Computed values

At the r2SCAN+SOC level, gallium incorporated on the cadmium sublattice (site 5 of 6) in ordered CdS₀.₅Se₀.₅ (space group Pmm2) (on 1 of 16 sublattice sites) (remark: doubtful: it includes the strain energy of another functional's geometry) shows a substitution energy of 1.05 eV. At the DFT-PBEsol level, TiZr₂Ga₂ (space group P4/mbm) shows a compression modulus of 123 GPa. According to HSEsol, neutral antisite molybdenum on the niobium sublattice (site 1 of 2) in ordered Ta₀.₂₅Nb₀.₇₅Mo (space group Pmmm) (32 atoms/cell) has a near-Fermi-level density of states (DOS, window half-width ≈ 0.4 eV) of 0.562 states/eV per atom. According to r2SCAN+rVV10, fluorine incorporated on the oxygen sublattice (4-fold site) in ScHf₂NbO₈ (space group C2) (on 1 of 16 sublattice sites) (remark: doubtful: it includes the strain energy of another functional's geometry) has a substitution energy of 0.21 eV. According to DFT-HSE06, the Cs₂VF₄(001) surface (space group I4/mmm) (thickness t = 14.6 Å) (remark: not the ground state) has an average nearest-neighbor distance of 2.370 Å, a slab thickness between the outermost nuclei of 11.87 Å and a minimum interatomic distance of 2.070 Å. At the DFT-r2SCAN level, rhenium incorporated on the indium sublattice in wolframite-type InVO₄ (space group P2/c) (on 1 of 4 sublattice sites) shows a net magnetic moment of the simulation cell (spin only) of 4 μB. At the DFT-HSE06 level, germanium incorporated on the aluminum sublattice in In₅Al (space group Fmmm) (on 1 of 4 sublattice sites) (remark: doubtful: the cells may differ in a second way, such as a distortion that only some of them made, so their differences needn't come from the stated change) shows a substitution energy of 0.23 eV. According to DFT-r2SCAN, a neutral vacancy on the nitrogen sublattice in InAl₂NAs₂ (space group I-4m2) (30 atoms/cell) (remark: doubtful: the moment doesn't fit the electron count, so bands are partly filled on this k-mesh) has a net magnetic moment of the simulation cell (spin only) of 0.630 μB and a maximum atom-resolved spin moment of 0.028 μB. At the r2SCAN+SOC level, In substituting for Au (site 2 of 2) in TaAu4 (space group C2/m) (1 in 24) shows a near-Fermi-level density of states (DOS, window half-width ≈ 0.4 eV) of 0.582 states/eV per atom. At the DFT-PBEsol level, zinc incorporated on the magnesium sublattice in MgPt₂Ga (space group I4/mmm) (on 1 of 8 sublattice sites) shows a substitution energy of 0.69 eV. According to DFT-r2SCAN, the ZrCoNiSn(110) surface (space group F-43m) (thickness t = 11.0 Å) has an average nearest-neighbor distance of 2.596 Å, a slab thickness between the outermost nuclei of 9.019 Å and a minimum interatomic distance of 2.501 Å. At the DFT-PBEsol level, the WRuGe₂(110) surface (space group Fm-3m) (thickness t = 8.6 Å) shows a computed electronic band gap of 0.00 eV. At the BEEF-vdW level, In substituting for Cd (site 1 of 2) in Cd2HgZn2Te5 (space group Cm) (1 in 6) shows a computed highest occupied to lowest unoccupied eigenvalue gap of 0.000 eV. At the MS0 level, Cd₃HgMg₂O₆ (space group P1) shows a hole effective mass (harmonic mean over directions) of 0.634 m_0. According to GFN1-xTB (tight binding), ordered WS₀.₅Se₁.₅ (space group Pmm2) (remark: doubtful: it relaxed to a cell whose proportions differ from the given one's by over 8%) has a computed maximum bandgap in the neighbourhood of the Fermi energy of 1.380 eV and a computed highest occupied to lowest unoccupied eigenvalue gap of 1.380 eV. At the DFT-HSE06 level, Na₄Al₂Sc₂Te₃Se₅ (space group Cm) shows an E_f of -1.27 eV/atom. At the DFT-PBEsol level, the MnAuCuAl(110) surface (space group F-43m) (thickness t = 8.6 Å) shows a computed electronic band gap of 0.00 eV. At the DFT-HSE06 level, the CoNi₂Se₄(001) surface (space group C2/m) (thickness t = 5.3 Å) shows a near-Fermi-level density of states (DOS, window half-width ≈ 0.2 eV) of 0.425 states/eV per atom. According to MS0, boron incorporated on the zinc sublattice in ZnAlPS (space group R3m) (on 1 of 16 sublattice sites) has a computed maximum bandgap in the neighbourhood of the Fermi energy of 2.553 eV and a computed highest occupied to lowest unoccupied eigenvalue gap of 0.000 eV. At the vdW-DF2 level, manganese incorporated on the vanadium sublattice (6-fold site) in Ta₄V₉ (space group R-3m) (on 1 of 36 sublattice sites) shows a substitution energy of -0.65 eV. At the DFT-HSE06 level, neutral antisite tellurium on the zinc sublattice (next to 3 Se and 1 Te) in ordered ZnSe₀.₅Te₀.₅ (space group P3m1) (36 atoms/cell) shows a computed maximum bandgap in the neighbourhood of the Fermi energy of 1.277 eV and a computed highest occupied to lowest unoccupied eigenvalue gap of 1.277 eV. Experiment gives undoped ZnSe0.5Te0.5 (alloy, F-43m) a band gap of 2.12 eV. According to DFT-HSE06, the (010) surface of SrAu2SnSe4 (space group I222) (15.8 Å film) has a computed minimum direct band gap of 1.837 eV. At the DFT-r2SCAN level, the Y₂IrSi₂(100) surface (space group P4/mbm) (thickness t = 9.7 Å) shows a near-Fermi-level density of states (DOS, window half-width ≈ 0.2 eV) of 0.621 states/eV per atom. At the DFT-HSE06 level, the MgHg₂Te₃(010) surface (space group Imm2) (thickness t = 6.9 Å) shows a computed minimum direct band gap of 1.977 eV. According to DFT-HSE06, RbSe (space group P-62m) has a computed electronic band gap of 1.97 eV. At the DFT-HSE06 level, the (110) surface of Pt5PdCu4 (space group P4/mmm) (7.7 Å film) (remark: doubtful: it includes the strain energy of another functional's geometry) shows an E_surf of 1.74 J/m². At the DFT-HSE06 level, a neutral Se vacancy in a sheet of Hf2SnSe6 (36-atom cell, from the pure elements) shows a formation enthalpy of 1.36 eV. At the r2SCAN+SOC level, the MgHfAs₂(11-20) surface (space group R3m) (thickness t = 9.5 Å) shows a near-Fermi-level density of states (DOS, window half-width ≈ 0.2 eV) of 0.161 states/eV per atom. According to DFT-r2SCAN, K₂PbSeTe (space group P2₁/m) has a conduction-band effective mass of 0.40 m_0. At the vdW-DF2 level, the (001) surface of Ti2Sn (space group I4/mmm) (4.5 Å film) shows a work function φ of 2.67 eV. According to DFT-r2SCAN, the neutral nitrogen interstitial in CoAl₅ (space group P3m1) (48 atoms/cell) has a largest displacement magnitude among host-lattice atoms of 0.093 Å. According to DFT-r2SCAN, Ca₂CdAsSb (space group Cmc2₁) has a hole effective mass (harmonic mean over directions) of 0.424 m_0 and a median optical transition energy E_med of 3.477 eV.